At the DD-r2SCAN level, As on O's site in bixbyite In2O3 (space group Ia-3) (net spin 0 μB at charge +3 and 1 μB at charge +2, in a metastable form at charge +3) (remark: it has rearranged away from the named sites; a lower electronic state was found; one charge is never the lowest (negative U); one vibration describes it poorly; from an extrapolated curve; such barriers missed their lab check, and real ones can be far lower) shows an electron capture barrier E_b (classical, CCD, initial charge state q = +3) of 0.29 eV and an electron capture barrier from Marcus theory (initial charge state +3) of 0.16 eV.
According to hybrid DFT (HSE06), a native oxygen interstitial in HfZrO₄ (hafnium zirconate) (space group #7) (net spin 1 μB at charge +1 and 0 μB at charge 0) (remark: one charge is never the lowest (negative U); the carrier changes its orbital on the way; such barriers missed their lab check, and real ones can be far lower) has an electron capture barrier E_b (classical, CCD, initial charge state q = +1) of 2.48 eV.
According to hybrid DFT (HSE06), a native zirconium interstitial in monoclinic zirconium oxide (space group #14) (net spin 0 μB at charge +4 and 1 μB at charge +3) (remark: an unsure charge correction; the host also self-traps holes; such barriers missed their lab check, and real ones can be far lower) has a ΔE_b for hole capture, q = +3 (classical, from potential energy curves along the configuration coordinate) of 1.53 eV and a nonradiative hole capture barrier in the Marcus approximation, charge state +3 before capture of 1.35 eV.
According to DFT (r2SCAN), a boron–lithium defect pair (B_{Ga}–Li_{Ga}) in GaN (gallium(III) nitride) (net spin 1 μB at charge +1 and 0 μB at charge 0, in a metastable form at charge 0) (remark: the same atoms are lower as another defect; the spin is unsure; the carrier changes its orbital on the way; from an extrapolated curve; such barriers missed their lab check, and real ones can be far lower) has a ΔE_b for hole capture, q = 0 (classical, from potential energy curves along the configuration coordinate) of 0.01 eV.
At the DFT (r2SCAN) level, a nitrogen–lithium defect pair (N_{O}–Liᵢ) in low quartz (silicon dioxide) (net spin 1 μB at charge -1 and 0 μB at charge -2, in a metastable form at charge -1) (remark: one charge is never the lowest (negative U); the pair isn't bound at some charges; one vibration describes it poorly; such barriers missed their lab check, and real ones can be far lower) shows an electron capture barrier E_b (classical, CCD, initial charge state q = -1) of 1.65 eV.
According to hybrid DFT (HSE06), cobalt replacing aluminum in α-aluminium oxide (space group #167) (net spin 0 μB at charge 0 and 1 μB at charge -1, in a metastable form at charge -1) (remark: a lower electronic state was found; a real capture probably passes through an excited state; from an extrapolated curve; such barriers missed their lab check, and real ones can be far lower) has an electron capture barrier E_b (classical, CCD, initial charge state q = 0) of 1.29 eV.
At the DD-r2SCAN level, a chlorine–hydrogen defect pair (Cl_{C}–Hᵢ) in 4H-carborundum (on the hexagonal site of C, net spin 1 μB at charge +1 and 0 μB at charge 0, in a metastable form at charge +1) (remark: such barriers missed their lab check, and real ones can be far lower) shows an electron capture barrier E_b (classical, CCD, initial charge state q = +1) of 0.25 eV and an electron capture barrier from Marcus theory (initial charge state +1) of 0.06 eV.
According to DFT (r2SCAN), cadmium replacing magnesium in MgO (magnesia) (net spin 1 μB at charge +1 and 0 μB at charge 0) (remark: one charge would lose its carrier to a band; from an extrapolated curve; such barriers missed their lab check, and real ones can be far lower) has a ΔE_b for hole capture, q = 0 (classical, from potential energy curves along the configuration coordinate) of 0.19 eV and a nonradiative hole capture barrier in the Marcus approximation, charge state 0 before capture of 0.19 eV.